{"compound": "SrPd₂Ag₃(303̄1) surface", "space_group": "P6/mmm", "method": "r²SCAN", "E_vac − E_F [eV]": 3.7}
{"compound": "GaHf₄N₃(101̄2) surface", "space_group": "P6₃/mmc", "method": "r²SCAN", "E_vac − E_F [eV]": 3.2}
{"compound": "La2GeS", "space_group": "I41/amd", "system": "(100) surface", "method": "r²SCAN", "E_vac − E_F [eV]": 3.2}
{"compound": "La₃MgBi₅(0001) surface", "space_group": "P6₃/mcm", "method": "r2SCAN+rVV10", "E_vac − E_F [eV]": 3.9}